DFT results

[r2SCAN+rVV10] Cs2GeCl4 (C2/m): modulus of elasticity in shear = 6 GPa, Young's modulus = 15 GPa
[HSE] TlAuS2 (Pnnm): V/N = 27.2 Å³/atom
[HSE] TlAgO2 (R-3m): calculated band-gap energy = 0.26 eV
[r²SCAN] SrScS2 (R-3m): V/N = 21.8 Å³/atom
[r²SCAN] K2Ba9Sn3O4 (Cmmm), (010) surface (remark: on (010), N next to Ba, H to Ba, K and O): r2SCAN NH3* dissociation barrier = 0.10 eV, r2SCAN saddle-point energy for NH3 dissociation = -0.57 eV
[r²SCAN] Au2AlO2 (P-3m1), (01-11) surface: E_vac − EF = 5.72 eV
[r²SCAN] BaCu4Se3 (P4/mmm): ρ = 6.70 g/cc, energy relative to the most stable decomposition products = 67 meV atom⁻¹, E_coh = 3.80 eV atom⁻¹
[r²SCAN] La4CuAl3O12 (R-3c): modulus of elasticity in shear = 88 GPa, Young's modulus = 230 GPa